compound, space group, case, observed, theory, remark, static k value
sinoite (disilicon dinitride oxide), -, P = 15 GPa, "Si2N2O (orthorhombic, Cmc21) at ambient pressure: static permittivity = 6.1 (ceramic, sintered with Li2O additive)", DFT (PBE), -, 6.3
Al₂GaAs₃, P3m1, -, -, DFT (PBEsol), doubtful, 13.0